{"compound": "Be2AsP", "space_group": "P212121", "method": "r2SCAN", "formation energy from the elements [eV per atom]": -0.16}
{"compound": "SrGaO3", "space_group": "Pm-3m", "method": "r2SCAN", "volumetric mass density [g/cm^3]": 5.73, "energy relative to competing phases [meV atom⁻¹]": 163, "cohesive energy per atom [eV per atom]": 4.82, "Fermi-level density of states [per eV per atom]": 0.62}
{"compound": "Sn23O44", "space_group": "P2/m", "method": "HSE06", "theoretical bandgap [eV]": 1.14}
{"compound": "orthorhombic barium orthosilicate", "method": "r2SCAN0", "ε(0)": 15.2}
{"compound": "CaTiO3 (calcium titanate)", "space_group": "R3c", "method": "r2SCAN", "ε(0)": 52.5, "lab value": "CaTiO3 (Pnma): static permittivity = 165 (293 K, approximate value)"}
{"compound": "SrV2O4", "space_group": "P21/c", "method": "r2SCAN", "formation energy from the elements [eV per atom]": -2.79}
{"compound": "La3Cu3P4", "space_group": "I-43d", "system": "(310)-oriented surface", "method": "PBEsol", "work function [eV]": 2.92}
{"compound": "YIr3B", "space_group": "Pm-3m", "method": "r2SCAN+rVV10", "incompressibility [GPa]": 243}